Computed values

At the r2SCAN level, Ba3LaSn2O9 (P-3m1, #164) shows a ħω_p of 0.90 eV, a r.m.s. Fermi speed of 0.99 ×10⁵ m/s, an electrical resistivity times electron MFP of 64.8 ×10⁻¹⁶ Ω m², an ωp,min of 0.72 eV, a maximum Drude plasma frequency of 0.98 eV and a best-axis ρλ of 56.0 ×10⁻¹⁶ Ω m². At the r2SCAN level, Heusler Rh2CuSn shows a G of 72.3 GPa, a Young's modulus of 194 GPa, a Poisson's ratio of 0.34, a mass density of 11.1 g/cm^3, a bulk modulus of 200 GPa and a universal elastic anisotropy index of 1.3. According to r²SCAN+rVV10, CsTlB2Cl8 (R-3, #148) has a mean atoms-in-molecules (AIM) charge on Cs of 0.88 e, a mean atoms-in-molecules (AIM) charge on Tl of 0.81 e, a mean atoms-in-molecules (AIM) charge on B of 2.04 e and a mean atoms-in-molecules (AIM) charge on Cl of -0.72 e. At the r²SCAN+U level, Ag2ZnFeO4 (P2/m, #10) shows a theoretical electronic band gap of 0.00 eV. At the r2SCAN level, ZrMnNi (Amm2, #38) shows a magnetic moment per atom of 0.86 Bohr magnetons per atom. At the r2SCAN level, NZP-type NaZr2(AsO4)3 shows an average electron effective mass of 2.60 m_e. According to r2SCAN, Hf3Zr2Rh2 (C2/m, #12) has a N(EF) of 0.96 per eV per atom. At the r2SCAN level, La3GaSn2 (Pnma, #62) shows a n(La 5d) per atom summed over filled states of 2.1, a centroid of the occupied La 5d PDOS (EF = 0) of -1.57 eV, a n(La 4f) per atom summed over filled states of 0.1, a centroid of the occupied La 4f PDOS (EF = 0) of -1.26 eV, a n(Ga 4s) per atom summed over filled states of 1.1 and a centroid of the occupied Ga 4s PDOS (EF = 0) of -6.42 eV. At the r²SCAN+rVV10 level, ZrGeSeS3 (Cmc2_1, #36) shows an average volume per atom of 22.4 Å^3/atom. According to r²SCAN+U, LaFeO3 (Imma, #74) has a n(O 2p) per atom summed over filled states of 5.0 and a barycentre of the filled part of the O 2p band referenced to the valence band edge Ev of -2.57 eV. According to r2SCAN, Fe6RhIr (P4/mmm) has an interband ε2 at 3 eV of 18 and an interband ε2 at 5 eV of 7.1. According to r2SCAN, HfCu2Zn10 (Fmmm, #69) has a mean Hf Bader volume of 16.1 Å3, a mean Cu Bader volume of 12.8 Å3 and a mean Zn Bader volume of 14.1 Å3. According to r2SCAN, G-phase Hf6Co7Al16 has an electric field gradient Vzz at Hf of 18.7 ×10²¹ V/m², an asymmetry parameter of the electric field gradient at Hf of 0.00, a magnitude of the Hf quadrupole coupling constant of 1523 MHz and a highest ν_NQR(Hf) of 326 MHz. According to r2SCAN, CrB-type HfAl has an interband ε2 at 3 eV of 13 and an interband ε2 at 5 eV of 11. At the r²SCAN+U level, LaCu3Ni4O12 (Im-3) shows a L* value of 60, a colour parameter a* of 10, a yellowness (b*) of 1 and a C*ab of 10. According to r2SCAN, MgPtAu2 (P4/mmm, #123) has a mean atoms-in-molecules (AIM) charge on Mg of 1.65 e, a mean atoms-in-molecules (AIM) charge on Pt of -0.68 e and a mean atoms-in-molecules (AIM) charge on Au of -0.49 e. According to r2SCAN, TiNiAu2 (Pmmn, #59) has an E_form of -0.33 eV per atom. According to r2SCAN, PdPtSb (P4/nmm, #129) has a mean Pd Bader volume of 18.1 Å3, a mean Pt Bader volume of 17.7 Å3 and a mean Sb Bader volume of 18.8 Å3. At the r2SCAN level, FePd15Cu4 (P4/mmm) shows a 3d-projected local density of states at the Fermi level per eV per iron atom of 0.71, a 4d-projected local density of states at the Fermi level per eV per palladium atom of 1.07 and a 3d-projected local density of states at the Fermi level per eV per copper atom of 0.17. At the r²SCAN+rVV10 level, C16H12FNO3 (P-1, #2) shows a mh* (6° from b) of 7.3 m_e and a hole band mass in a direction inclined at 9° to [001] of 33 m_e. According to r²SCAN+rVV10, Ag3I2Br2 (P-1) has a theoretical electronic band gap of 0.00 eV. At the r2SCAN level, Y2Rh3Ge (P6_3/mmc, #194) shows a reflectivity at 450 nm of 57 %, a reflectivity at 550 nm of 59 %, a reflectivity at 633 nm of 54 % and a reflectivity at 650 nm of 53 %. According to r2SCAN, Na2Rh2GeSe6 (C2/m, #12) has a nearest-neighbour bond length d(Rh–Se) of 2.49 angstrom, a nearest-neighbour bond length d(Ge–Se) of 2.55 angstrom and a nearest-neighbour bond length d(Na–Se) of 2.99 angstrom. At the r2SCAN level, DyPd2Ge (Pnma, #62) shows a N(EF) of 0.32 per eV per atom.